DFT (r2SCAN) predicts that MgPtTeO₆ in P3̄1c, no. 163 has an enthalpy of formation of -1.40 eV atom⁻¹.

r2SCAN+rVV10 predicts that Ba₃(O₂)₄ in P1̄, no. 2 has an enthalpy of formation of -1.74 eV atom⁻¹.

DFT (r2SCAN) gives CsLuO₂ in R3̄m, no. 166 an incompressibility of 92 GPa.

DFT (r2SCAN) predicts that VAs₂(312) in I4/mcm, no. 140 has a vacuum work function of 4.63 eV.

DFT-PBEsol gives CaPt₈Zn₂₃ in P4/mmm, no. 123 a shear modulus of elasticity of 50 GPa and a modulus of elasticity in tension of 134 GPa.

DFT (r2SCAN) predicts that CaGa₂SiO₆ in P1̄, no. 2 has a magnetization M of 0.00 μ_B/atom.

r2SCAN+rVV10 gives SrDy₃Si₄ in Pmmn, no. 59 (remark: 4f moments left out) a magnetization M of 0.00 μ_B/atom.

DFT (r2SCAN) gives Cu₂Se in P42₁2, no. 90 a magnetization M of 0.00 μ_B/atom.